DFT results

formula & symmetry & system & theory & remark & result \\
\hline
tetragonal ZnAl$_{2}$Se$_{4}$ & I$\bar{4}$2m, #121 & +2% biaxial strain in the (110) plane, other dimensions held & PBEsol & without LO-TO splitting & highest-frequency Γ mode without LO–TO splitting 395 1/cm \\
orthorhombic InGa$_{5}$P$_{6}$ & Pmm2, #25 & - & HSE06 & - & theoretical energy gap 2.2 eV \\
trigonal TiSn$_{2}$Se$_{6}$ & P$\bar{3}$1m, #162 & - & rVV10 & without LO-TO splitting & highest-frequency Γ mode without LO–TO splitting 233 1/cm \\
Tl3Ga3SeS2Te3 & P1 & - & HSE06+D3(BJ) & - & volume 26 Å³/atom \\
BaFe2PAs & I4mm & - & PBEsol & without LO-TO splitting & highest-frequency Γ mode without LO–TO splitting 420 1/cm \\
trigonal HgZn$_{7}$S$_{7}$Se & P3m1, #156 & - & PBEsol & - & Voigt–Reuss–Hill shear modulus 29.97 GPa; polycrystalline Young's modulus (Hill) 79.12 GPa; c$_{11}$ 114.2 GPa; c$_{12}$ 55.12 GPa; c$_{13}$ 45.53 GPa \\
cubic Zr$_{3}$VO & Pm$\bar{3}$m, #221 & - & AM05+SOC & - & theoretical energy gap 0.0 eV \\
monoclinic CuAl$_{2}$ & P2$_{1}$/m, #11 & - & mBEEF & - & DOS within ~0.2 eV of E$_{F}$ 0.267 states/eV per atom \\
Cs2Rb2TeHI & Imm2 & - & PBEsol+D3(BJ) & - & volume 39 Å³/atom \\
trigonal NaScS$_{2}$ & P$\bar{3}$m1, #164 & - & HSE06 & - & theoretical energy gap 2.7 eV \\
cubic ScZrRuPt & F$\bar{4}$3m, #216 & +2% biaxial strain in the (001) plane, other dimensions held & PET-OMat-S (machine-learned potential) & - & E$_{strained}$ − E$_{unstrained}$ 13.13 meV per atom; average in-plane normal stress (+ tensile, − compressive) 5.705 GPa \\
tetragonal NaMg$_{2}$AlS$_{4}$ & I$\bar{4}$2m, #121 & - & PBEsol & - & bulk modulus B 45 GPa \\
tetragonal BaCa$_{2}$Y & P4/mmm, #123 & - & PBEsol & - & volume 41 Å³/atom \\
rhombohedral LuHI & R$\bar{3}$m, #166 & - & vdW-DF-cx & doubtful: the average over energy may be far from the value at the Fermi level itself, and can even change the other way & DOS within ~0.2 eV of E$_{F}$ 0.192 states/eV per atom \\
tetragonal TaCuGe$_{2}$ & P4/nmm, #129 & - & PBEsol & - & c$_{33}$ 236.5 GPa; c$_{44}$ 86.89 GPa; Voigt-Reuss-Hill Poisson ratio ν$_{VRH}$ 0.285; longitudinal sound speed in the polycrystalline material 5.004 km s⁻¹; transverse elastic wave velocity in the polycrystal 2.744 km s⁻¹; Θ$_{D}$ (elastic) 370.7 K \\
tetragonal BaSr$_{2}$Zn & P4/mmm, #123 & - & HSE06 & - & c$_{13}$ 8.01 GPa; c$_{33}$ 26.65 GPa; c$_{44}$ 8.42 GPa; Voigt-Reuss-Hill Poisson ratio ν$_{VRH}$ 0.226; longitudinal sound speed in the polycrystalline material 2.730 km s⁻¹; transverse elastic wave velocity in the polycrystal 1.624 km s⁻¹ \\